Q: What does MACE-MPA-0 (machine-learned potential) give for Cr$_2$TaMoC$_4$ (P2/m)?
A: The E$_{form}$ is 0.0 eV per atom.

Task: estimate the HSE06 result for Ge$_3$Pb$_5$ (Fmm2) (remark: doubtful: it includes the strain energy of another functional's geometry).
Answer: E$_{form}$ 0.3 eV per atom

Q: What does LDA give for Li$_2$PbSnO$_4$ (P$\bar{6}$m2) (remark: doubtful: it includes the strain energy of another functional's geometry)?
A: The E$_{form}$ is -1.7 eV per atom.

Q: What does PBEsol give for W$_2$Mo$_3$Ni (Pmmm)?
A: The E$_{form}$ is 0.3 eV per atom.

Task: estimate the PBEsol result for Rb$_2$LiAgBr$_2$Cl$_2$ (Pmm2).
Answer: E$_{form}$ -1.5 eV per atom

Q: What does PBEsol give for Sn4N (Cmce)?
A: The E$_{form}$ is 0.2 eV per atom.

Q: What does LDA give for LiFeSe$_2$ (I$\bar{4}$2d) (remark: not the ground state; doubtful: it includes the strain energy of another functional's geometry)?
A: The E$_{form}$ is -0.4 eV per atom.

Task: estimate the HSE06 result for FeRh$_6$Pd (Pmm2) (remark: not the ground state; doubtful: it includes the strain energy of another functional's geometry).
Answer: E$_{form}$ -0.1 eV per atom

Q: What does MACE-MPA-0 (machine-learned potential) give for Ga$_3$As$_2$Sb (Immm)?
A: The E$_{form}$ is 0.0 eV per atom.

Q: What does SOGGA give for Pb$_2$Bi$_2$S$_5$ (P3m1) (ordering with P3m1 symmetry, 36% of pairs unlike) (remark: doubtful: it includes the strain energy of another functional's geometry)?
A: The E$_{form}$ is -0.4 eV per atom.

Task: estimate the PBEsol result for MgTaPdAu (P4mm).
Answer: E$_{form}$ -0.4 eV per atom

Q: What does vdW-DF-cx give for Nb$_2$Ir$_5$Mn (Amm2) (remark: doubtful: it includes the strain energy of another functional's geometry)?
A: The E$_{form}$ is -0.5 eV per atom.

Q: What does HSE06 give for Y$_4$ScP$_5$ (I4/m) (remark: doubtful: it includes the strain energy of another functional's geometry)?
A: The E$_{form}$ is -1.8 eV per atom.

Task: estimate the r²SCAN+rVV10 result for SbTaO$_4$ (Cmc2$_1$) (remark: doubtful: it includes the strain energy of another functional's geometry).
Answer: E$_{form}$ -2.4 eV per atom

Q: What does r²SCAN+rVV10 give for ZrNbSe$_4$ (P2/m)?
A: The E$_{form}$ is -1.2 eV per atom.

Task: estimate the r2SCAN result for NiAl$_2$S$_4$ (C2/m) (remark: not the ground state; doubtful: it includes the strain energy of another functional's geometry).
Answer: E$_{form}$ -0.9 eV per atom